First-principles data

BEEF-vdW predicts that ScCuOS (R-3m) has an average electron effective mass of 1.41 m0. r2SCAN+D3(BJ) gives Mg2PbS3 (P-3m1) an average electron effective mass of 0.42 m0. DFT (LDA) predicts that ordered HfS1.6Se0.4 (C2/m) (remark: doubtful) has an average electron effective mass of 0.56 m0. N12 predicts that Ir2P3N (P2_1) has an average electron effective mass of 1.61 m0. DFT-PBEsol predicts that BaAgF5 (P-1) (remark: doubtful) has an average electron effective mass of 3.36 m0. SCAN predicts that CuAuAl2Se4 (I-4) has an average electron effective mass of 0.12 m0. DFT-r2SCAN gives MnAlSi (Pnma) (remark: doubtful) an average electron effective mass of 1.04 m0. BLYP predicts that ordered Mg0.2Cd0.4Zn0.4Se (R3m) has an average electron effective mass of 0.10 m0. DFT-r2SCAN gives HgIn2PbI3Cl (Cm) an average electron effective mass of 0.37 m0. DFT-HSE06 gives Cs3TlK4S4 (Pm) (remark: doubtful) an average electron effective mass of 1.34 m0. DFT-PBEsol predicts that Ba2SrMg3O6 (C2) has an average electron effective mass of 0.40 m0. DFT-r2SCAN gives LaYBiSc3O9 (Cm) (remark: doubtful) an average electron effective mass of 1.87 m0. HLE17 gives Pd2SnPbF12 (R-3m) an average electron effective mass of 0.88 m0. DFT-PBEsol gives Ruddlesden-Popper barium orthostannate an average electron effective mass of 0.38 m0. DFT-r2SCAN gives KIrSe2 (R-3m) an average electron effective mass of 0.34 m0. TASK gives Zr4O4TeS3 (I4mm) (remark: doubtful) an average electron effective mass of 0.43 m0.